crystal, case, functional, remark, "length of the O atom's shortest bond, to Ti [Å]", Bader charge of the O atom [e]
O on N's site in a stack of amorphous HfO2 between TiN(001) electrodes, "in the electrode's outer plane at interface 1, at a site bonded to 5 Ti, 8.6×10¹³ per cm²", r²SCAN, one site in one model, 2.05, -1.40